Computed values

Within hybrid DFT (HSE06), the carbon-strontium pair (C_O–Sr_Zr) in m-ZrO₂ (charge +1, spin 1/2, on the O site with 3 Zr at a mean 2.09 Å, about C1 symmetry, nucleus: O with 4 Zr at 2.09 to 2.35 Å, 2.58 Å from the atom with the most spin) (remark: this charge is never the stable one) is found to have an isotropic ¹⁷O hyperfine constant A_iso of -3.10 MHz, a ¹⁷O anisotropic hfi parameter (A∥ − a)/2 of -2.39 MHz, an eQV_zz/h at the ¹⁷O nucleus of -1.24 MHz, an asymmetry of the EFG tensor of 0.31, a Voronoi spin population of the atom of 0.019 electrons and a p contribution to the site's PAW-sphere spin magnetisation of 0.009 electrons.
the reaction SiI2* → SiI* + I* on Si-terminated Mo5Si3(110) was studied in rev-vdW-DF2 (remark: not checked against measurements), where its ΔrE for separately adsorbed species equals -0.65 eV.
Within HSE06 + transition-state theory with r2SCAN prefactors, interstitial hydrogen in amorphous indium gallium oxide (In:Ga = 1:2) (model 7 (180 atoms/cell)) (remark: a learned potential made the glass; the activation energy is too high, to judge by measurements) is found to have a log D (base 10, D in cm²/s) for the +1 charge state at 100 °C of -19.5, a log D (base 10, D in cm²/s) for the +1 charge state at 200 °C of -15.8 and a log D (base 10, D in cm²/s) for the +1 charge state at 300 °C of -13.4.
Within DFT (r2SCAN), interstitial osmium (Osᵢ) in HfC (Fm3̄m) is found to have an Os Bader charge of 0.10 e, a local magnetic moment on Os of 0 μB, a relaxation volume ΔV_rel of 26.7 Å^3, a nearest Os–C separation of 1.95 Å and a nearest Os–Hf separation of 2.23 Å.
Ta at the Σ5 (001) twist grain boundary in fcc Cu (substituting for Cu, 3.13 solute atoms per nm²) was studied in PBEsol + Landauer transport (remark: the same calculation in r2SCAN missed its lab check on pure metals' clean boundaries; may not be converged), where its solute-induced increase in specific grain boundary resistance equals 0.861 fΩ m², its specific resistance equals 1.02 fΩ m², its 1 − T̄ (T̄ = mean electron transmission probability) equals 53.2 % and its ballistic Landauer conductance per unit area equals 0.5205 ×10¹⁵ S/m².
An O atom (bonded to 3 Ga; 3.40 Å from the defect) at an O vacancy (charge +2; the missing O was bonded to 3 Ga; nearest metals Ga at 1.8 Å, Ga at 2.2 Å, Ga at 2.5 Å, Zn at 2.9 Å and Zn at 3.8 Å) in a-GaZnO (Ga:Zn = 1:1) was studied in LAK on r2SCAN geometries (remark: such values missed their lab check; a learned potential made the glass; includes a lasting rearrangement of the glass), where its ¹⁷O quadrupolar coupling constant C_Q equals 5.11 MHz.
Within RPBE//rev-vdW-DF2, CHCHCH* → CHCHC* + H* on Rh(100) (remark: not checked against measurements) is found to have a ΔrE for separately adsorbed species of 0.33 eV.
Within DFT (PBEsol), CdSe (F4̄3m) (stretched along [100], otherwise unconstrained) (remark: past the first instability in r2SCAN) is found to have a true tensile stress σ at ε = 27.5% of 11.7 GPa, a true tensile stress σ at ε = 30% of 12.9 GPa, a true tensile stress σ at ε = 32.5% of 14.0 GPa, a true tensile stress σ at ε = 35% of 15.0 GPa, a true tensile stress σ at ε = 37.5% of 15.9 GPa and a true tensile stress σ at ε = 40% of 16.6 GPa.
The etch step (*Si)GeCl3 + Cl(g) → *Si• + GeCl4(g) (Cl• breaking the last Ge-Si back bond, from the Ge side; once the site has reacted with 2 Cl2) on Si₀.₅Ge₀.₅(100)-(2×1) slab with every dimer atom bonded to a single Cl (initial Ge site coordination: 3 Cl at 2.17/2.17/2.17 Å + 1 Si at 2.52 Å, A_cell = 1.22 nm²) was studied in HSE06-D3(BJ)//r2SCAN+rVV10 (remark: this method missed its lab check on barriers; includes the strain of a crowded layer; its electronic state is in doubt; one random arrangement of the alloy; semilocal DFT tends to lower or remove radicals' barriers), where its energy barrier of the back reaction from the adsorbed products equals 3.74 eV.
C on Si's site next to F on C's site in 4H-SiC (P63mc) (on the hexagonal site of Si and the quasi-cubic site of C, and after taking an electron on the hexagonal site of C and the hexagonal site of Si, net spin 1 μB at charge -2 and 0 μB at charge -3, in a metastable form at charge -3) was studied in hybrid DFT (HSE06) (remark: one charge is never the lowest (negative U); such barriers missed their lab check, and real ones can be far lower), where its classical e⁻ capture barrier (CCD curve crossing, q_initial = -2) equals 0.10 eV and its Marcus barrier for electron capture in charge state -2 equals 0.09 eV.
a single C atom adsorbed on Zn(0001) was studied in transition-state theory on PBEsol (remark: the same calculation in r2SCAN+rVV10 missed its lab check on barriers; the adatom is partly embedded, or the surface buckles under it; the prefactor is assumed, and may be tenfold off), where its hop frequency per pathway in the easiest direction at 25 °C equals 58000 s⁻¹, its hop frequency per pathway in the easiest direction at 100 °C equals 3e+06 s⁻¹, its hop frequency per pathway in the easiest direction at 250 °C equals 2.9e+08 s⁻¹ and its hop frequency per pathway in the easiest direction at 400 °C equals 3.9e+09 s⁻¹.
The cadmium-iron pair (Cd_Ga–Fe_Ga) in wurtzite GaN (charge 0, spin 2, about C1 symmetry, nucleus: Ga with 4 N at 1.93 to 1.97 Å, 3.19 Å from the atom with the most spin) was studied in hybrid DFT (HSE06) (remark: the isotropic part lacks core polarization), where its ⁶⁹Ga isotropic hyperfine coupling equals 13.2 MHz and its Ga-69 dipolar hyperfine constant A_dip (A∥ = A_iso + 2A_dip) equals 1.34 MHz.
Within binary-encounter-Bethe (BEB) theory on G0W0 levels//ωB97X-D3(BJ), gaseous SnF3Br (name: bromotrifluorotin) (remark: not checked against measurements) is found to have an electron-impact total ionization cross section (TICS) at 15 eV of 0.518 Å², an electron-impact total ionization cross section (TICS) at 20 eV of 2.48 Å², an electron-impact total ionization cross section (TICS) at 30 eV of 5.71 Å², an electron-impact total ionization cross section (TICS) at 50 eV of 8.72 Å², an electron-impact total ionization cross section (TICS) at 70 eV of 9.70 Å² and an electron-impact total ionization cross section (TICS) at 100 eV of 9.85 Å².
Within HSE06 ΔSCF on r2SCAN+rVV10 geometries, a C atom (in C5H7O2; bonded to O and 2 C; one of 2 alike) of reacted acetylacetone (enol) (split into C5H7O2 (on Si) and H (on Si)) on bare silicon (111) in the adatom and rest-atom (2×2) reconstruction (coverage 0.65 × 10¹⁴ cm⁻²) (remark: not checked against measurements; the real surface's full reconstruction is left out; other products may be lower; less sure, as electrons probably drifted into a level that the hole pulls down) is found to have a C 1s BE shift vs. C bound to O and 2 C in Hacac vapor, r(C–O) 1.25 Å, r(C–C) 1.43–1.50 Å of -1.69 eV.
Within DFT (PBEsol), the band of the torsion of OH bonded to Ga (one mode per cell) at the reacting site before the step O-H* + SiMe3(NMe2) → O-SiMe3* + HNMe2 on a-InGaZnO₄ surface at a coverage of 6.9 OH/nm² (1.2 nm² per periodic cell) (remark: not checked against measurements; one small patch, and a learned potential made the glass; rough, from few k-points) is found to have an IIR per cell (in-plane, x + y) of 88 km/mol.
the transition state of the gas-phase oxidative addition Ru(acac)2(CO) + HI → RuH(acac)2I(CO) (singlet path, step 2 of 2; acac: acetylacetonate) was studied in ωB97X-D3(BJ), where its imaginary frequency magnitude equals 258 cm^-1, its r(C–H) for the extra bond linking the two reactants equals 1.41 Å, its C-H Mayer bond order (extra bond between the reactants) equals 0.33 and its Hirshfeld charge of the first reactant fragment equals 0.25 e.
A Zn atom (bonded to 4 O; 3.99 Å from the defect) at interstitial H (charge +1; as a hydroxyl; nearest metals Ga at 2.4 Å, Ga at 2.5 Å, Zn at 2.6 Å, Zn at 2.7 Å and Ga at 2.9 Å) in amorphous oxide with a metal composition of In:Ga:Zn = 1:3:6 was studied in LAK on r2SCAN geometries (remark: such values missed their lab check; a learned potential made the glass), where its ⁶⁷Zn quadrupolar coupling constant C_Q equals -22.7 MHz.
Cl-doped 2H-WSe₂ (P63/mmc) with 1.56% of Se sites substituted (5.0×10²⁰ cm⁻³) (layered bulk, neutral dopants in a periodic supercell, undoped r2SCAN+rVV10 lattice parameters, without SOC) was studied in r2SCAN on r2SCAN+rVV10 geometries (remark: the same calculation in HSE06 missed its lab check), where its computed energy gap change due to doping, between the band edges of host character equals -0.035 eV.
an isolated Mo adatom on Al(111) with 25% Cu in the top layer was studied in r2SCAN+rVV10 (remark: this method missed its lab check on metal adatoms; the adatom is metastable, as it's lower once it enters or rearranges the surface; the adatom is partly embedded, or the surface buckles under it; functionals disagree on its spin; the added element's arrangement is assumed), where its adatom adsorption energy, E_ads = E(slab+atom) − E(slab) − E(atom) equals -3.451 eV.
planar-constrained hexagonal h-ZnO doped with Y on 8.33% of cation sites and charge-balanced by 4.17% cation vacancies (σ = 0, single SQS configuration, Zn₄₂Y₄O₄₈) was studied in HSE06 on r2SCAN+rVV10 geometries (remark: this method missed its lab check), where its computed band gap (counting any defect levels) equals 2.66 eV.
Within DLPNO-CCSD(T)/CBS//B3LYP-D4 plus ωB97M-V/SMD solvation, the attack of aqueous HF₂⁻ that breaks the Si–Si bond of the Si cluster model SiH₃-SiH₃ (explicit solvation by 2 further H2O, 1 mol dm⁻³ etchant, by an associative mechanism) (remark: this method missed its lab check) is found to have a Gibbs energy of activation at 25 °C taken as the largest increase from the reactants or any preceding minimum of 107.2 kJ/mol and a log10 of the Eyring rate constant per bond (s⁻¹) at 25 °C and 1 M etchant of -6.0.
Within DFT (PBEsol), the band of the O-H stretch of OH bonded to Si (the higher in wavenumber of 2 such; one mode per cell) at the reacting site after the step O-SiMe3* + Al2Me6 → O-Al2Me5* + SiMe4 (earlier: SiMe3(NMe2) binds at O-H and loses NMe2 as HNMe2) on α-cristobalite SiO₂(101) surface with 4.9 single silanol groups per nm² (1.6 nm² per periodic cell) (remark: not checked against measurements; the product may have lower forms) is found to have an infrared band strength per cell for out-of-plane polarisation of 31 km/mol.
Within r2SCAN+rVV10, a shorted capacitor of wurtzite Al0.67Sc0.33N (0001) on Pt(111) and under Zr-ended ZrN(111) (8 cation planes thick, ordered alloy with zigzag chains of the rarer cation, fcc Pt and rock-salt ZrN strained to fit the film, abrupt single-domain model, at the top electrode) (remark: this method missed its lab check; includes any change in the interface's bonding) is found to have a ferroelectric modulation of the electron barrier height (polarisation away from minus towards the electrode) of 0.59 eV and an effective screening length of the electrodes of 0.025 Å.
Within ωB97M-V/SMD//B3LYP-D4 with no outer waters, the aqueous conversion of [Hf(C4H5NO4)(OH)2(H2O)3] (dodecahedral, singlet, ligand bound by 1 amine N and 2 carboxyl O) to [Hf(C4H5NO4)(OH)2(H2O)2] (pentagonal bipyramidal, singlet, ligand bound by 1 amine N and 2 carboxyl O) (balanced by liquid water; ligand, in any protonation state: iminodiacetate) (remark: not checked against measurements) is found to have a ΔG°(25 °C) of -19.5 kJ/mol.
Within ωB97M-V/SMD//B3LYP-D4 with 12 explicit outer waters, the [Hf(C₂O₄)(OH)(H₂O)₄]⁺ cation in water (pentagonal bipyramidal, singlet, ligand bound by 2 carboxyl O; ligand, in any protonation state: oxalate) is found to have a total IAO charge of the explicit outer hydration shell of 0.53 e.
Within BEEF-vdW on rescaled rev-vdW-DF2 geometries, out-diffusion of H toward the ferromagnetic Ni(100) surface (1.8 H atoms/nm², from the lowest-energy site at a depth of 2.15–4.3 Å to the lowest-energy site within 2.15 Å below the surface) (remark: the same calculation in rev-vdW-DF2 missed its lab check) is found to have an overall activation energy (no ZPE) of 0.42 eV.
Interstitial potassium (Kᵢ) in Si₂CN₄ (Aea2) was studied in DD-RSH-CAM (remark: a lower state may be missing; the carriers may be the host's own; a further charge may be stable; this method missed its lab check), where its only stable charge state q equals 1 e.
Within r2SCAN+rVV10, the band of the C-C stretch of CH bonded to two C and Co (the lower in wavenumber of 2 such; one mode per cell) at the reacting site after the step CoCp(CO)2 → Co(C5H5)(CO)* + CO* on bare (0001)-oriented Ru (1.0 nm² per periodic cell) (remark: not checked against measurements; the product may have lower forms) is found to have an infrared band strength per cell for out-of-plane polarisation of 0.6 km/mol.
One Kr atom in amorphous Y₂Si₂O₇ network (at one cell's bottleneck, in a ring of 4 Y, 2 Si and 6 O atoms, centred 1.39 Å from the nearest atom of the undisturbed glass, closest contact Kr to O 2.71 Å, at the transition state) was studied in r2SCAN+rVV10 (remark: a learned potential made the glass; bonds of the glass change; a lower path may be missing), where its maximum guest harmonic frequency in the frozen-host approximation equals 190 cm^-1 and its 2nd highest harmonic frequency of the guest (host atoms fixed) equals 140 cm^-1.
the transition state of the gas-phase protolysis TiClI3 + HCl → TiCl2I2 + HI (singlet path) was studied in ωB97X-D3(BJ), where its interatomic distance R(Ti-I) of the cleaving bond equals 2.85 Å, its Mayer bond index of the breaking Ti···I bond equals 0.65, its interatomic distance R(H-Cl) of the cleaving bond equals 1.59 Å, its Mayer bond index of the breaking H···Cl bond equals 0.39, its r_Ti–Cl (forming bond) equals 2.41 Å and its Mayer bond order of the forming Ti-Cl bond equals 0.73.
Within DD-PBE0 on HSE06 geometries, the sulfur-tantalum pair (S_O–Ta_Hf) in monoclinic HfO₂ (charge 0, spin 1/2, on the O site with 3 Hf at a mean 2.08 Å, about C1 symmetry, nucleus: Ta with 6 O at 2.08 to 2.21 Å and 1 S at 2.32 Å, part of the defect and with the most spin) is found to have a Voronoi spin population of the atom of 0.657 electrons.
Within collision theory for hard spheres 5 Å across, the gas-phase reaction Hf(N(CH3)2)3Cp + cyclo[NHSiH2NHSiH2] → Hf(NHSiH2NHSiH2N(CH3)2)(N(CH3)2)2Cp (second reactant: a molecular model of a silazane ring of two Si; surface modeled: silicon nitride) (remark: not checked against measurements; no saddle was found, and the real rate may be far lower; one step's saddle wasn't found in DFT) is found to have a log10 rate constant (upper bound, cm3 molecule-1 s-1, 100 °C, high-P limit) of -9.6, a log10 rate constant (upper bound, cm3 molecule-1 s-1, 200 °C, high-P limit) of -9.5, a log10 rate constant (upper bound, cm3 molecule-1 s-1, 300 °C, high-P limit) of -9.5 and a log10 rate constant (upper bound, cm3 molecule-1 s-1, 400 °C, high-P limit) of -9.5.